First-principles data

compound  space group  case  theory  remark  result  experiment
Al8NP7  #115  -  DFT-r2SCAN  without LO-TO splitting  highest optical phonon frequency at Γ 544 1/cm  -
BaCuAs2  Cmcm  -  DFT-HSE06  -  ΔE_f -0.72 eV per atom  -
cadmium cyanamide  #166  +1.5% axial strain along [11-20] at fixed cross-section  DFT-PBEsol  -  computed E_g 2.26 eV  -
TiV2Si6  C222  -  DFT-HSE06  -  N(E) within ~0.2 eV of E_F 0.240 states/eV per atom  -
CuAg  #141  -  MACE-MPA-0 (machine-learned potential)  -  G_H 16.84 GPa; modulus of elasticity (Hill average) 47.89 GPa; elastic tensor component C11 108.6 GPa; elastic tensor component C12 108.3 GPa; elastic tensor component C13 88.03 GPa; elastic tensor component C33 129.8 GPa  -
InGaAsP  #115  uniaxially strained by -0.75% along [001]  DFT-r2SCAN  -  E_strain 0.313 meV per atom; σ_uniaxial (tensile > 0) -0.548 GPa  -
NbRhSn half-Heusler  -  -  DFT-r2SCAN  -  lattice parameter a 6.169 angstrom; mass density 8.899 g/cc; ⟨d_NN⟩ 2.671 angstrom  a = 6.132 Å (MgAgAs type), density = 9.06 g/cm³ (AgAsMg type, powder, X-ray density)
Sc2Se2Te  #71  (100) in-plane biaxial strain of +1.5%  PET-OMat-S (machine-learned potential)  -  E_strain 3.702 meV per atom; average in-plane normal stress (+ tensile, − compressive) 1.385 GPa  -
MgMnPt2  #65  -  OFR2  -  net magnetization 1.11 μB/atom  -
HfCuNiAl  #216  -  TPSS  -  cell volume per atom 14.1 Å^3/atom  -
ordered Mg0.5Cd0.5S  #160  at 1.5 GPa  HSE12  -  computed E_g 3.37 eV  -
gallium  #63  at 12 GPa  LDA+SOC  -  N(E) within ~0.2 eV of E_F 0.323 states/eV per atom  -